Compound, Case, Method, Remark, Interlayer distance between facing atomic planes [Å], Electrostatic potential offset between vacuum plateaus (top minus bottom) [mV], Interlayer shear mode of rigid layers [cm⁻¹], Layer-breathing mode (LBM) frequency for rigid layers [cm⁻¹], Atom-averaged electrostatic potential of the upper layer minus that of the lower layer [mV]
"α-In2Se3/α-In2Se3 bilayer (top layer fourfold side down, bottom layer fourfold side up, stacking AcBbA BcCaB)", "biaxial strain ε = -4%, site order: bottom to top, uppercase = anion", LDA, "not checked against measurements; a layer's own planes slip at some shifts, so it may keep its form only by symmetry", 2.967, -19.6, 11.5, 21.6, -21.7